Computed values

Crystal & Space group & System & Method & Remark & Result \\
\hline
Y$_{2}$NBi & P4/nmm, tetragonal & - & hybrid DFT (HSE06) & - & density of states within about 0.2 eV of the Fermi level 0.040 states/eV per atom \\
La$_{5}$TlS$_{4}$ & I4/m, tetragonal & - & DFT (PBEsol) & - & volume 26.3 Å³/atom \\
NbGaF$_{6}$ & P312, trigonal & substitutional Mo impurity at the Nb site (Mo$_{\mathrm{Nb}}$), 1/6 substitution & hybrid DFT (HSE06) & - & theoretical gap between filled and empty levels 1.257 eV; net spin moment of the cell 1 μB; largest spin moment on one atom 0.869 μB \\
SnO$_{2}$ & Fd$\bar{3}$m, cubic & (001) slab, 6.7-Å-thick slab & DFT (LDA) & doubtful: it includes the strain energy of another functional's geometry & surface energy 1.18 J/m2 \\